{"compound": "AlMgCuTe3", "space_group": "C222_1, #20", "system": "compare: mixture", "method": "BEEF-vdW against the same mixture relaxed again", "BEEF-vdW decomposition energy ΔEd (compound minus competing-phase mixture) [meV per atom]": 17}
{"compound": "SnPtS2", "space_group": "P1, #1", "method": "r²SCAN+rVV10", "ΔHf [eV per atom]": -0.5}
{"compound": "Rb2PbCl6", "space_group": "Fm-3m", "method": "r²SCAN", "Debye velocity vD [km/s]": 1.57, "longitudinal sound velocity along the fastest direction [km/s]": 2.70, "minimum sound velocity over all directions [km/s]": 1.19, "polycrystalline specific acoustic impedance ρv_L [MRayl]": 9.2, "Cahill–Watson–Pohl κL,min at T = 300 K [W/m·K]": 0.30}
{"compound": "TbZrVO6", "space_group": "Pc", "method": "r²SCAN", "remark": "4f moments left out", "net magnetization [Bohr magnetons per atom]": 0.0}
{"compound": "VMn2S3", "space_group": "P6_3/mcm, #193", "method": "r²SCAN+rVV10", "computed minimum direct energy gap [eV]": 1.46}
{"compound": "antiperovskite RhFe3N", "method": "r²SCAN", "volume per atom [Å3/atom]": 11}
{"compound": "AlO4N", "space_group": "P-1, #2", "method": "r²SCAN+rVV10", "crystal density [g/cm^3]": 2.75, "energy relative to the most stable decomposition products [meV per atom]": 73, "cohesive energy [eV per atom]": 4.78}
{"compound": "Th2IrS", "space_group": "Cmcm", "method": "r²SCAN", "volume per atom [Å3/atom]": 24}
{"compound": "ZnAgBSe3", "space_group": "Pc, #7", "method": "r²SCAN+rVV10", "crystal density [g/cm^3]": 5.78, "energy relative to the most stable decomposition products [meV per atom]": 39, "cohesive energy [eV per atom]": 3.56}
{"compound": "CsAgI2", "space_group": "I4/mcm", "method": "r²SCAN", "incompressibility [GPa]": 15}
{"compound": "MnTcF6", "space_group": "Pmn21", "method": "r²SCAN+U", "net magnetization [Bohr magnetons per atom]": 0.0}
{"compound": "Cu2RhTi2Ge2Si2", "space_group": "P4/nmm, #129", "method": "r²SCAN", "ΔHf [eV per atom]": -0.5}
{"compound": "Co3Fe8O16H2", "space_group": "Cm, #8", "method": "r²SCAN+U", "remark": "the magnetic order is undecided", "net magnetization [Bohr magnetons per atom]": 0.7}
{"compound": "Co3O2F4", "space_group": "P4_2/mnm, #136", "system": "(001) face", "method": "r²SCAN", "surface energy per unit area [J/m²]": 0.8}
{"compound": "Rh3BiS6", "space_group": "C2/m, #12", "method": "r²SCAN+rVV10", "crystal density [g/cm^3]": 5.80, "energy relative to the most stable decomposition products [meV per atom]": 114, "cohesive energy [eV per atom]": 4.33}
{"compound": "Mn2RhGe", "space_group": "P4/mmm", "method": "r²SCAN", "shear elastic modulus [GPa]": 45, "Young's modulus of elasticity [GPa]": 121}
{"compound": "Ge2S3F2", "space_group": "P2_1/c, #14", "method": "r²SCAN+rVV10", "volume per atom [Å3/atom]": 21}
{"compound": "CrI2", "space_group": "Cmc21", "method": "r²SCAN+rVV10", "crystal density [g/cm^3]": 5.07, "energy relative to the most stable decomposition products [meV per atom]": -21, "cohesive energy [eV per atom]": 2.81, "experimental value": "CrI2 (monoclinic, C2/m): density 5.196 g/cm³; CrI2 (phase not stated): cohesive energy 2.65 eV per atom (heats of formation)"}
{"compound": "ZrInN", "space_group": "P3m1, #156", "method": "r²SCAN", "volume per atom [Å3/atom]": 17}
{"compound": "YBa3N3", "space_group": "R3m, #160", "method": "r²SCAN", "remark": "the magnetic order is undecided", "net magnetization [Bohr magnetons per atom]": 0.0}
{"compound": "MoAl2Se4", "space_group": "P1, #1", "method": "r²SCAN+rVV10", "ΔHf [eV per atom]": -0.8}
{"compound": "HfMn3SrN5", "space_group": "Cmcm, #63", "method": "HSE06", "ΔHf [eV per atom]": -0.7}
{"compound": "Ga3P4", "space_group": "Cm, #8", "method": "r²SCAN+rVV10", "volume per atom [Å3/atom]": 20}
{"compound": "Ag2CuPO4", "space_group": "P-1", "method": "r²SCAN+rVV10", "volume per atom [Å3/atom]": 12}
{"compound": "Au2CuY", "space_group": "Pmmn, #59", "system": "(001) face", "method": "r²SCAN+rVV10", "surface energy per unit area [J/m²]": 1.3}
{"compound": "Ca2TiF6", "space_group": "P-31m", "method": "r²SCAN+U", "volume per atom [Å3/atom]": 14}
{"compound": "Co4Si7", "space_group": "R-3m", "system": "(01-15) surface, no spin", "method": "r²SCAN", "workfunction [eV]": 5.0}
{"compound": "CoY4Si2", "space_group": "P-3, #147", "method": "r²SCAN", "remark": "the magnetic order is undecided", "maximum on-site magnetic moment [μ_B]": 1.70, "magnetization [T]": 0.00, "absolute DOS spin polarization at EF [%]": 0.00, "magnetic energy difference ΔE = E_other − EFM (lowest-energy other order) [meV per magnetic atom]": -4}
{"compound": "MnNi2Bi", "space_group": "C2/m", "method": "r²SCAN+rVV10", "maximum on-site magnetic moment [μ_B]": 3.79, "magnetization [T]": 0.46, "absolute DOS spin polarization at EF [%]": 24, "magnetic energy difference ΔE = E_other − EFM (lowest-energy other order) [meV per magnetic atom]": -37}
{"compound": "Mn6Nb6GeSi5", "space_group": "P-62m, #189", "method": "r²SCAN", "maximum on-site magnetic moment [μ_B]": 2.91, "magnetization [T]": 0.23, "absolute DOS spin polarization at EF [%]": 9, "magnetic energy difference ΔE = E_other − EFM (lowest-energy other order) [meV per magnetic atom]": -65}
{"compound": "Zn4BeO5", "space_group": "R-3m", "method": "r²SCAN", "net magnetization [Bohr magnetons per atom]": 0.0}
{"compound": "CuTiSbS4", "space_group": "P21/m", "method": "r²SCAN+rVV10", "computed bandgap energy [eV]": 0.3}